Calculated properties

MnCoAl2 [P4/mmm], (100) surface, ending in CoAl over MnAl | r2SCAN | E_vac − EF 4.78 eV
MnIr₃Al₄(011) surface [Pmmm], top layer half a plane of MnAl, then IrAl | r2SCAN | E_vac − EF 4.13 eV
Mg2CrRh5B2 [P4/mbm], (100) surface, ending in Mg over Rh | r2SCAN | E_vac − EF 4.13 eV
Y4GeN3 [P63/mmc], (10-10) surface, ending in Y2GeN2 over Y4N2 | r2SCAN | E_vac − EF 3.54 eV
LaPt₂B₂C(001) surface [I4/mmm], top layer LaC, then B | r2SCAN | E_vac − EF 2.33 eV
Mg₂Ni₃Rh(101̄1) surface [R3̄m], top layer Mg, then Ni₂Rh | r2SCAN | E_vac − EF 3.18 eV
Sc₆SiS₅(131) surface [C2/m], top layer Sc₆SiS₅, then Sc₆SiS₅ | r2SCAN | E_vac − EF 2.98 eV
breithauptite (NiSb) [P6₃/mmc], (0001) facet, top layer Sb, then Ni | r2SCAN | E_vac − EF 4.76 eV
Os₄Al₁₃(001) surface [C2/m], top layer half a plane of Al, then Al and Al | r2SCAN | E_vac − EF 4.20 eV
La₅Ge₃(101̄1) surface [P6₃/mcm], top layer La, then Ge | r2SCAN | E_vac − EF 2.81 eV
LaPdO3 [Pnma], (010) surface, ending in LaO over O | r2SCAN | E_vac − EF 2.25 eV
Mn₂RuSn(101) surface [I4̄m2], top layer half a plane of Mn, then Mn and Ru | r2SCAN | E_vac − EF 3.81 eV
Ca₂Pd₃GaSi₄(112) surface [P4̄m2], top layer PdSi, then Ca₂PdGaSi₂ | r2SCAN | E_vac − EF 4.10 eV
MgPd₄Au₃(101) surface [I4/mmm], top layer half a plane of Au, then Pd, Au, Pd and Au | r2SCAN | E_vac − EF 5.06 eV
Ba7Al4Ge9 [Fmm2], (131) surface, ending in Ge over Ge and Ba | r2SCAN | E_vac − EF 3.65 eV
eta carbide (Fe₂C), (010) facet, top layer Fe, then C | r2SCAN | E_vac − EF 3.89 eV
BaV₆O₁₁(0001) surface [P6₃/mmc], top layer BaVO₃, then V | r2SCAN | E_vac − EF 2.60 eV
YMn6Ge6 [P6/mmm], (10-11) surface, ending in half a plane of Y over Ge | r2SCAN | E_vac − EF 3.74 eV
ScNi₄Sn(111) surface [F4̄3m], top layer half a plane of Sn, then 3 Ni | r2SCAN | E_vac − EF 4.69 eV
TaW₇(101) surface [P4/mmm], top layer half a plane of W, then TaW | r2SCAN | E_vac − EF 3.96 eV
Ca₂NiAl₃(0001) surface [P6₃/mmc], top layer half a plane of Ni, then Ca | r2SCAN | E_vac − EF 2.10 eV
Hf₄CuP(001) surface [P4/mcc], top layer 4 Hf, then CuP | r2SCAN | E_vac − EF 4.12 eV
LaMgNi4 [F-43m], (111) surface, ending in half a plane of Ni over Mg | r2SCAN | E_vac − EF 3.56 eV
Mn2Ni4GaAl [P4/mmm], (112) surface, ending in Mn2Ni4GaAl over Mn2Ni4GaAl | r2SCAN | E_vac − EF 4.71 eV
Sc6Ga2CO [P4/mmm], (101) surface, ending in Sc (out of Sc2O) over ScGa | r2SCAN | E_vac − EF 3.04 eV
FeAl₃(101) surface [P4₂/mnm], top layer Fe, then Al | r2SCAN | E_vac − EF 4.65 eV
SrCaCuGeSi2 [Fmmm], (111) surface, ending in CuSi over SrCa | r2SCAN | E_vac − EF 3.29 eV
ZrRh2Pt [P4/mmm], (100) surface, ending in ZrRh over RhPt | r2SCAN | E_vac − EF 4.53 eV
Nd2Pt2O7 [Fd-3m], (331) surface, ending in 2 O over O | r2SCAN | E_vac − EF 5.31 eV
MnNb₃S₆(101̄0) surface [P6₃22], top layer half a plane of Nb₂S₄, then MnNb₂S₄ | r2SCAN | E_vac − EF 4.47 eV
YCuSb2 [P4/nmm], (001) surface, ending in 2 Sb over Y | r2SCAN | E_vac − EF 5.09 eV
MoPt2-type VPt₂(110) surface, top layer VPt₂, then VPt₂ | r2SCAN | E_vac − EF 5.01 eV